DFT results

compound & symmetry & case & method & remark & result & experimental value \\
\hline
LiBa4TaNb2O12 & I4/mmm & - & GGA-PBEsol & doubtful & hole effective mass (harmonic mean over directions) 1.557 m_e & - \\
BaAs2O6 & C2/c & +1.5% uniaxial strain along [001], other dimensions held & HSE & - & theoretical VBM–CBM gap 4.93 eV & - \\
trigonal LaMnO6Sb & #149 & - & PBEsol+U & - & largest local magnetic moment (spin contribution) 3.036 μ_B & - \\
ilmenite-type calcium metastannate & - & +2.25% shear strain between [1-100] and [11-20] & HSE06+BSE & - & power reflection coefficient at 589 nm 11.45 %; real refractive index (589 nm) 2.023 & - \\
tetragonal Ge3Mo5 & #140 & at 4 GPa & r²SCAN & - & theoretical VBM–CBM gap 0.00 eV & Ge3Mo5 (I4/mcm) at ambient pressure: band gap 0 eV (metallic, no gap) \\
CoPt5Cu4 & P4/mmm & - & GGA-PBEsol & - & bulk modulus 232 GPa & - \\
WMoAs2Br2 & P3m1 & -1% biaxial strain in the (0001) plane & PBEsol+DMFT & - & largest persistent d-electron local moment in the paramagnet 0.000 μ_B; largest unscreened (instantaneous) d-shell local moment 1.714 μ_B & - \\
orthorhombic MoNb6Ru & #69 & - & GGA-PBEsol & - & electronic density of states near the Fermi level (within about 0.4 eV) 0.710 states/eV per atom & - \\
cubic Cu6LuO8 & #225 & - & SevenNet-l3i5 (machine-learned potential) & - & polycrystalline longitudinal elastic wave velocity v_l 5.706 km/s; aggregate shear-wave velocity V_S 2.454 km/s; Debye temperature from elastic constants 348.9 K & - \\
C10H14MgN4O8 & P-1 & at 1 GPa & LDA & doubtful & m_e* 2.30 m_e & - \\
monoclinic arsenic(V) chloride & #12 & at 1.5 GPa & r²SCAN+D3(BJ) & - & atomic volume 24.1 A^3/atom & - \\
CuIr7 & Fm-3m & -2% biaxial strain in the (001) plane & GFN1-xTB (tight binding) & - & total energy per atom referenced to zero strain 9.879 meV/atom; avg. in-plane stress (+ = tension) -6.047 GPa & - \\